Simulation summary

| Formula | Symmetry | Method | Result |
|---|---|---|---|
| HfPt9In2 | P4/mmm | DFT (r2SCAN) | product of resistivity and electron mean free path along the least favourable axis 17.9 ×10⁻¹⁶ Ω m² |
| YMnTe3 | P21/m | r²SCAN+rVV10 | product of resistivity and electron mean free path along the least favourable axis 79.0 ×10⁻¹⁶ Ω m²; spin polarization P of the electric current 91 % |
| YbBeH4 (ytterbium beryllium hydride) | C2/c | DFT (r2SCAN) | product of resistivity and electron mean free path along the least favourable axis 264 ×10⁻¹⁶ Ω m² |
| Ba4SnSb (barium tin antimonide) | I41/amd | DFT (r2SCAN) | product of resistivity and electron mean free path along the least favourable axis 76.9 ×10⁻¹⁶ Ω m²; spin polarization P of the electric current 98 % |
| Bi3Te2Se2 | C2/m | r²SCAN+rVV10 | product of resistivity and electron mean free path along the least favourable axis 94.4 ×10⁻¹⁶ Ω m² |
| Nb3GaN (niobium gallium nitride) | Cmcm | DFT (r2SCAN) | product of resistivity and electron mean free path along the least favourable axis 21.9 ×10⁻¹⁶ Ω m² |
| LaMgCdGe2 (lanthanum magnesium cadmium germanide) | I-4m2 | DFT (r2SCAN) | product of resistivity and electron mean free path along the least favourable axis 24.2 ×10⁻¹⁶ Ω m² |
| ordered CaIrIn1.5Al0.5 | Cm | DFT (r2SCAN) | product of resistivity and electron mean free path along the least favourable axis 34.1 ×10⁻¹⁶ Ω m² |
| Pr-Zn-Sn compound PrZnSn | P63/mmc | DFT (r2SCAN) | product of resistivity and electron mean free path along the least favourable axis 102 ×10⁻¹⁶ Ω m² |
| Ca2Rh4Ge3Sb | P-4m2 | DFT (r2SCAN) | product of resistivity and electron mean free path along the least favourable axis 40.3 ×10⁻¹⁶ Ω m² |
| Sr-Pd-Ga compound Sr3Pd4Ga2 | C2/m | DFT (r2SCAN) | product of resistivity and electron mean free path along the least favourable axis 46.0 ×10⁻¹⁶ Ω m² |
| SmCoGa5 | P4/mmm | DFT (r2SCAN) | product of resistivity and electron mean free path along the least favourable axis 28.9 ×10⁻¹⁶ Ω m² |
| Y-Ir-Zn compound YIrZn2 | Pnma | DFT (r2SCAN) | product of resistivity and electron mean free path along the least favourable axis 36.2 ×10⁻¹⁶ Ω m² |
| Ba-Zn-In compound Ba3Zn3In8 | Immm | DFT (r2SCAN) | product of resistivity and electron mean free path along the least favourable axis 35.7 ×10⁻¹⁶ Ω m² |
| Sr2RuZnN (strontium ruthenium zinc nitride) | P4/mmm | DFT (r2SCAN) | product of resistivity and electron mean free path along the least favourable axis 22.5 ×10⁻¹⁶ Ω m² |
| La2Ni3RhSb4 (lanthanum nickel rhodium antimonide) | P-4m2 | DFT (r2SCAN) | product of resistivity and electron mean free path along the least favourable axis 35.4 ×10⁻¹⁶ Ω m² |